Q: What does PBEsol ΔSCF on r²SCAN+rVV10 geometries give for a surface In atom (bonded to 3 P, and to N of the adsorbate; 2.4 Å below the adsorbate-free surface's top heavy atom) beside reacted NF3 (split into N (on In and P), 2 × F (on P) and F (on In)) on clean InP(110) surface (0.68 nm⁻² coverage) (remark: its lab check passed, but had no case like this; other products may be lower)?
A: The In 3d5/2 CLS relative to the substrate component is 0.19 eV.